{"formula": "ZrNb2Fe9", "sg": "R-3m", "xc": "GGA-PBEsol", "lattice constant a [Å]": 4.724, "lattice constant c [Å]": 23.02}
{"formula": "NaLa2NbO6", "sg": "R3", "case": "point defect Pb_{La} (site 2 of 2), 1 of 6 replaced", "xc": "GGA-PBEsol", "lattice constant a [Å]": 5.828, "lattice constant c [Å]": 14.33, "mean distance from the doped site to its 6 nearest neighbours [Å]": 2.389, "change in volume per atom [%]": 0.124}
{"formula": "Y2CuTe", "case": "(010) film, about 11 Å thick (on the ordered crystal's own axes)", "xc": "GGA-PBEsol", "lattice constant a [Å]": 4.027, "lattice constant b [Å]": 4.330, "mean distance to the nearest neighbour [Å]": 2.851, "height between the outermost atoms [Å]": 8.961}
{"formula": "Ba2CdSb2", "sg": "Ibam", "case": "point defect Li_{Cd}, with 25% lithium", "xc": "r²SCAN", "lattice constant a [Å]": 7.348, "lattice constant b [Å]": 14.49, "lattice constant c [Å]": 7.123, "mean distance from the doped site to its 4 nearest neighbours [Å]": 2.913, "change in volume per atom [%]": -1.128}